Calculated properties

- Ga diffusion along the Cu(111)/N-terminated WC-type TaN(0001) coincidence interface, 4:3 heterointerface supercell, azimuthal angle 30°, misfit strain of -0.6% and -0.6% accommodated in TaN: DFT-PBEsol (remark: the same calculation in r2SCAN missed its lab check; an idealized interface) Ga–V pair migration energy along [-101] (Cu sites) 0.72 eV, Ga–V pair migration energy along [1-21] (Cu sites) 0.72 eV